First-principles data

The (010) surface of Hf6VZn5 in Cmmm (13.9 Å film) was studied in r2SCAN, where its net spin moment equals 0.1 μB per atom.
NaCaCoH6 in F-43m was studied in HSE06, where its volume per atom equals 9 A^3/atom.
an YSc2N(11-20) slab in R-3m (9.7 Å film) was studied in r2SCAN+D3(BJ)+SOC, where its vacuum work function equals 3.1 eV.
Li incorporated on the Pd sublattice (LiPd) in SrRhPdP2 in I-4m2 (1 in 5) was studied in r2SCAN, where its substitution energy E_sub equals -0.4 eV.
Within PBEsol, Bi incorporated on the Si sublattice (BiSi) in epsilon-FeSi (1 in 16) is found to have a maximum site-projected spin moment of 0.271 Bohr magnetons.
Within PBEsol+DMFT, the (001) surface of Ti2AlO5 in Cmcm (4.8 Å film) is found to have a largest paramagnetic-state d-shell local moment at long times of 0.371 Bohr magnetons, an instantaneous d-shell moment (maximum over sites) of 1.272 Bohr magnetons and a ratio of the quasiparticle effective mass to the band mass of 1.953.
a NaO(11-20) slab in P6_3/mmc (3.7 Å film) was studied in PBEsol, where its ionization energy equals 2.3 eV.
A neutral native Sr interstitial (Sr_i) in NaSrLaBr6 in P3 (27-atom cell) was studied in DD-PBE0, where its calculated width of the largest electronic gap close to EF equals 4.322 eV, its calculated energy gap between occupied and unoccupied states equals 1.574 eV, its net spin magnetic moment per cell equals 0.000 Bohr magnetons and its maximum site-projected spin moment equals 0.004 Bohr magnetons.
The (001) surface of Ta5WMo6 in Immm (6.8 Å film) was studied in PBEsol, where its vacuum work function equals 4.7 eV.
A neutral vacant Co site (VCo) (next to 9 Co and 5 Fe) in FeCo3 in P4/nmm (32-atom cell) was studied in r2SCAN, where its maximum host-atom displacement equals 0.057 Å.
Mn8Co10NiPd in I4/mmm was studied in r2SCAN, where its D(E) averaged from about 0.4 eV below to about 0.4 eV above EF equals 0.842 states/eV per atom, its spin polarization near EF equals 10.32 %, its maximum site-projected spin moment equals 3.310 Bohr magnetons and its energy of mixing ΔE_mix (reference states: Mn4Co5Ni and Mn4Co5Pd, both in space group P4/mmm) equals 10.56 meV per atom.
Within PBEsol, a neutral Fe-on-Pt antisite in Fe3Co4Pt in I4/mmm (32-atom cell, from the pure elements) is found to have a defect formation energy of 0.1 eV.